GGA-PBEsol gives diffusion of S through the fcc Cu lattice (remark: the same calculation in r2SCAN missed its lab check) a ΔE_sub of S relative to the most stable S state there of 0.00 eV and an energy of the S–vacancy pair on the Cu lattice sites above the S ground-state configuration there of 0.87 eV.